Simulation summary

## pre-reaction complex of the gas-phase oxidative addition MoCl4 + H2S → MoH(SH)Cl4, triplet state
PW6B95-D3(BJ)//ωB97X-D3(BJ) results
remark: not checked against measurements
enthalpy relative to the separated reactants at 298 K: -45.1 kJ/mol

## monoclinic ZrO2, V_O-Ti_Zr complex, charge -1, spin 1/2, on the O site with 3 Zr at a mean 2.09 Å, about C1 symmetry, nucleus: O with 3 Zr at 2.12 to 2.20 Å and 1 Ti at 2.40 Å, 2.4 Å from the atom with the most spin
r2SCAN on HSE06 geometries results
¹⁷O quadrupole coupling constant: -0.90 MHz
Voronoi atomic spin population ρ: 0.011 electrons

## amorphous InGaZnO4 surface carrying 6.9 × 10¹⁴ OH/cm², band of the Si-N stretch of N bonded to two C and Si (mixed with the symmetric N-C stretch of CH3 bonded to N; one mode per cell) at the reacting site before the step O-H* + O-SiMe2(NMe2)* → (O)2SiMe2* + HNMe2 (earlier: SiMe2(NMe2)2 binds at O-H and loses NMe2 as HNMe2), 1.2 nm² surface cell
rev-vdW-DF2 results
remark: one small patch, and a learned potential made the glass
avg. bond length (stretching bonds): 1.800 Å

## TaN (P-62m), Ni on N's site
r2SCAN meta-GGA results
remark: not checked against measurements; may not be converged with the cell's size
Ni impurity formation energy, referenced to bulk Ni and N2: 6.50 eV

## reaction Co(iPr-amd)2* → Co(CH3CH(CH2)NC(CH3)NCH(CH3)CH3)(iPr-amd)* + H* on Co/Si-terminated CoSi(100) precovered with 2.6 CH3 per nm², 1.56 nm² cell, iPr-amd: N,N'-diisopropylacetamidinate
harmonic transition-state theory on r2SCAN+rVV10//rev-vdW-DF2 results
remark: the same calculation in rev-vdW-DF2 missed its lab check on clean surfaces' barriers; a bond is so stretched that an adsorbate may be little more than its pieces; the energy of spin polarization is rev-vdW-DF2's; the slab's lower magnetic state isn't used; may be too fast, as any rise to the separated fragments isn't counted; may be bound too weakly, as this method favours another spin
log₁₀ of the forward rate constant kf (s⁻¹) at 200 °C: 4.3
log₁₀ of the forward rate constant kf (s⁻¹) at 300 °C: 5.9
log₁₀ of the forward rate constant kf (s⁻¹) at 400 °C: 7.0

## Bi impurity at the Mo(110)/bcc-Ta(110) coincidence-site-lattice interface, areal solute density 1/0.63 nm⁻², commensurate 9:8 surface cells, θ = 19.5°, ε(Ta) = 1.1%, 1.1%
r2SCAN meta-GGA results
remark: this method missed its lab check; an idealized interface, with no sites tried inside the Ta; an atom of the conductor has entered the other material
ΔW_sep per solute atom (Rice-Wang), solute on the Mo fracture surface, negative for embrittlement: -4.92 eV
segregation-induced change in ideal work of fracture per unit area, solute ending up on the Mo fracture surface: -1.25 J m-2

## non-crystalline In–Ga–Zn oxide with [In]:[Ga]:[Zn] = 1:4:1, O atom (of a hydroxyl; neighbours Ga at 1.94 Å (which has 5 O), Ga at 1.95 Å (5 O); H at 0.969 Å; 0.97 Å from the defect) at interstitial H (charge +1; as a hydroxyl; nearest metals Ga at 2.5 Å, Ga at 2.6 Å, Ga at 2.6 Å, Ga at 3.1 Å and Ga at 3.2 Å), smeared by 1 eV, energy axis anchored to the peak position measured for ZnO
r2SCAN with half a core hole results
remark: not checked against measurements; a learned potential made the glass
O K-edge absorption cross section at the 1st of 3 peaks: 0.95 Mb
maximum cross-section σ_max of O K-edge absorption peak 2 of 3: 1.03 Mb
peak absorption cross section σ_peak at the oxygen K edge (3rd peak out of 3): 0.89 Mb

## non-crystalline In–Ga–Zn oxide with [In]:[Ga]:[Zn] = 3:1:1, O atom (bonded to 3 In and 1 Zn; 3.14 Å from the defect) at interstitial H (charge -1; as H on metal; nearest metals In at 1.9 Å, In at 2.0 Å, Zn at 2.7 Å, Ga at 2.9 Å and In at 3.4 Å)
LAK on r2SCAN geometries results
remark: such values missed their lab check; a learned potential made the glass; usually not the lowest form at this charge
¹⁷O quadrupole coupling C_Q (eQV_zz/h): -1.65 MHz